DFT results

orthorhombic SrIrIn₂(001) slab in Cmcm, No. 63, 8.0 Å slab; r2SCAN; WF: 3.8 eV
tetragonal cadmium indium oxide in I4₁/amd, No. 141, Mg substitutional on Cd, site fraction 1/4; r2SCAN; energy of substitution: -2.9 eV
GeSbSe in C2/m, sheet, 1 layer; MACE-MPA-0+D3(BJ) (machine-learned potential); ΔHf: 0.0 eV per atom
cubic ErTl in Pm-3m, No. 221; PBEsol; DOS near EF (about ±0.4 eV): 2.842 states/eV per atom; spin polarization P close to the Fermi level: -80.63 %; maximum site-projected spin moment: 2.419 μ_B
tetragonal ZrNbCN in P4mm, No. 99; r2SCAN; DOS near EF (about ±0.4 eV): 0.336 states/eV per atom
tetragonal NbCuAl(100) slab in I4mm, No. 107, 7.2 Å slab; HSE06; WF: 3.9 eV
hexagonal CoGa₂Al₆(10-10) slab in P-62m, No. 189, 17.8 Å slab; r2SCAN+rVV10; surface energy γ: 1.1 J m-2
monoclinic Sr₃PdCu(100) slab in P2₁/m, No. 11, 14.1 Å slab; r2SCAN+rVV10; DOS near EF (about ±0.2 eV): 0.487 states/eV per atom
monoclinic Mg₃Zn₈Ga in Cm, No. 8, neutral B in an interstitial position, 36-atom supercell, referenced to the pure elements; HSE06 (remark: doubtful: it includes the strain energy of another functional's geometry); defect formation energy: 1.9 eV
orthorhombic Zr₃Co₄Ge₂Si₂ in Immm, No. 71, neutral Co-on-Ge antisite defect, supercell size: 33 atoms; r2SCAN; average nearest-neighbor outward relaxation at the defect site: -0.068 Å; maximum atomic displacement in the host lattice: 0.141 Å
SnMoSe4, sheet; PBEsol; WF: 5.3 eV
tetragonal WIrRh₃Ni₃ in P-4m2, No. 115; r2SCAN+rVV10; DOS near EF (about ±0.4 eV): 1.025 states/eV per atom; spin polarization P close to the Fermi level: -21.76 %; maximum site-projected spin moment: 0.706 μ_B
diantimony triselenide, 2D form; HISS; VBM depth below vacuum: 5.6 eV
orthorhombic TiGeTe₄ in Cmc2₁, No. 36, Se substitutional on Te (site 4 of 4), site fraction 1/24; HSE06+D3(BJ); energy of substitution: -0.3 eV
MgLaYAl, (110)-oriented film, thickness ≈ 8 Å, Ce substituted for the outermost La; PBEsol+SOC; WF: 3.5 eV
Sr5Ca3Ni4 in P1; PET-OMat-S (machine-learned potential); arithmetic mean of the Voigt and Reuss shear moduli: 10.67 GPa; Hill Young's modulus EH: 26.49 GPa; maximum zone-centre vibrational frequency of the computational cell: 206.2 1/cm; E_mix (ref. Ca₂Ni and Sr₂Ni, both C2/m): 5.712 meV per atom; Poisson's ratio (Voigt–Reuss–Hill average): 0.241; polycrystalline longitudinal sound velocity: 3.063 km s⁻¹